First-principles data

Q: What does r2SCAN give for trimanganese carbide (P6322, #182)?
A: The D_calc is 6.25 g cm⁻³, the ΔE vs. competing phases is 60 meV/atom, the cohesive energy of the solid is 4.34 eV per atom and the density of states at the Fermi level is 0.73 per eV per atom.
Measurements on Mn3C (Pnma) find a density of 7.53 g/cm³ (X-ray).

Q: What does r2SCAN+U give for Zn3VO5 (zinc vanadium oxide) (P-1, #2)?
A: The D_calc is 5.09 g cm⁻³ and the ΔE vs. competing phases is 64 meV/atom.

Q: What does r2SCAN give for La2NbAg intermetallic (R-3m, #166)?
A: The D_calc is 7.64 g cm⁻³, the ΔE vs. competing phases is 216 meV/atom, the cohesive energy of the solid is 4.21 eV per atom and the density of states at the Fermi level is 0.68 per eV per atom.

Task: estimate the r2SCAN result for GdCu3O3 (gadolinium copper oxide) (P2/c, #13).
Answer: D_calc 6.74 g cm⁻³, ΔE vs. competing phases 40 meV/atom and cohesive energy of the solid 5.08 eV per atom

Q: What does r2SCAN give for Tl2MoO6 (thallium molybdenum oxide) (C2/c, #15)?
A: The D_calc is 8.35 g cm⁻³, the ΔE vs. competing phases is 22 meV/atom and the cohesive energy of the solid is 4.32 eV per atom.

Task: estimate the r2SCAN result for MgGa2GeO6 (C2/c, #15).
Answer: D_calc 5.23 g cm⁻³ and cohesive energy of the solid 5.01 eV per atom

Q: What does r2SCAN+rVV10 give for Cs7KTl4Mn4Br12Cl12 (Cm)?
A: The D_calc is 4.39 g cm⁻³, the ΔE vs. competing phases is 55 meV/atom and the cohesive energy of the solid is 3.18 eV per atom.

Q: What does r2SCAN give for Ho2Mn2Fe2Ge2CN (C2/m, #12)?
A: The D_calc is 8.36 g cm⁻³, the ΔE vs. competing phases is 75 meV/atom and the density of states at the Fermi level is 0.25 per eV per atom.

Task: estimate the r2SCAN result for Cu8In6RhSnO16 (P1, #1).
Answer: D_calc 6.45 g cm⁻³, ΔE vs. competing phases 135 meV/atom, cohesive energy of the solid 4.27 eV per atom and density of states at the Fermi level 0.08 per eV per atom

Task: estimate the r2SCAN+rVV10 result for MgSnBi2 (P2/m).
Answer: D_calc 6.55 g cm⁻³, ΔE vs. competing phases 150 meV/atom, cohesive energy of the solid 2.57 eV per atom and density of states at the Fermi level 0.12 per eV per atom

Task: estimate the r2SCAN result for Sc16RuGa6Al9 intermetallic (Fm-3m, #225).
Answer: D_calc 4.10 g cm⁻³, ΔE vs. competing phases 57 meV/atom, cohesive energy of the solid 4.30 eV per atom and density of states at the Fermi level 0.40 per eV per atom

Q: What does r2SCAN+rVV10 give for PtIn2Te5 (P-3)?
A: The D_calc is 6.59 g cm⁻³, the ΔE vs. competing phases is 54 meV/atom, the cohesive energy of the solid is 3.36 eV per atom and the density of states at the Fermi level is 0.11 per eV per atom.

Q: What does r2SCAN+rVV10 give for ScAlMo2Sb2O12 (Cmmm, #65)?
A: The D_calc is 5.89 g cm⁻³ and the cohesive energy of the solid is 5.68 eV per atom.

Q: What does r2SCAN+rVV10 give for CuInZrTe4 (copper indium zirconium telluride) (Pc, #7)?
A: The D_calc is 6.18 g cm⁻³, the ΔE vs. competing phases is 141 meV/atom and the cohesive energy of the solid is 3.76 eV per atom.

Task: estimate the r2SCAN+U result for AlVBO4 (Pnma, #62).
Answer: D_calc 4.00 g cm⁻³ and ΔE vs. competing phases 8 meV/atom

Task: estimate the r2SCAN result for YAuF6 (yttrium gold fluoride) (Cmme, #67).
Answer: D_calc 5.46 g cm⁻³, ΔE vs. competing phases 55 meV/atom and cohesive energy of the solid 4.38 eV per atom

Task: estimate the r2SCAN result for TiCr2In intermetallic (P4mm, #99).
Answer: D_calc 6.90 g cm⁻³, ΔE vs. competing phases 17 meV/atom, cohesive energy of the solid 3.63 eV per atom and density of states at the Fermi level 0.38 per eV per atom

Q: What does r2SCAN give for Cr3Al2C (chromium aluminum carbide) (P4132, #213)?
A: The D_calc is 5.07 g cm⁻³, the ΔE vs. competing phases is 81 meV/atom, the cohesive energy of the solid is 4.28 eV per atom and the density of states at the Fermi level is 0.33 per eV per atom.

Q: What does r2SCAN+U give for Ni10Re2O17 (nickel rhenium oxide) (P-3, #147)?
A: The D_calc is 6.15 g cm⁻³ and the ΔE vs. competing phases is 72 meV/atom.

Q: What does r2SCAN give for La3Ti4N8 (lanthanum titanium nitride) (I4/mmm, #139)?
A: The D_calc is 5.90 g cm⁻³, the ΔE vs. competing phases is -13 meV/atom, the cohesive energy of the solid is 6.32 eV per atom and the density of states at the Fermi level is 0.11 per eV per atom.

Task: estimate the r2SCAN+rVV10 result for Mg2CdTe3 (magnesium cadmium telluride) (Cc, #9).
Answer: D_calc 4.46 g cm⁻³, ΔE vs. competing phases 2 meV/atom and cohesive energy of the solid 2.94 eV per atom

Q: What does r2SCAN give for Nb15Fe16Sb16 (niobium iron antimonide) (P-42m, #111)?
A: The D_calc is 8.42 g cm⁻³, the ΔE vs. competing phases is 49 meV/atom, the cohesive energy of the solid is 4.71 eV per atom and the density of states at the Fermi level is 0.24 per eV per atom.

Task: estimate the r2SCAN result for GeBO3 (Cm, #8).
Answer: D_calc 2.65 g cm⁻³, ΔE vs. competing phases 94 meV/atom and cohesive energy of the solid 5.71 eV per atom

Task: estimate the r2SCAN result for Li4Fe3CoAs4 (lithium iron cobalt arsenide) (Pban, #50).
Answer: D_calc 4.96 g cm⁻³, ΔE vs. competing phases 19 meV/atom, cohesive energy of the solid 3.52 eV per atom and density of states at the Fermi level 0.19 per eV per atom